First-principles data

We ran PBEsol on Rb2WCl3I3 in R3m and found that its volume is 34 Å³/atom.